Calculated properties

Formula; Space group; Functional; Remark; Energy relative to the composition-weighted average of Nb5Ge and Ta5Ge in their Cmmm forms [meV per atom]
Ta4NbGe; #38; DFT-LDA; doubtful: it includes the strain energy of another functional's geometry; 3.453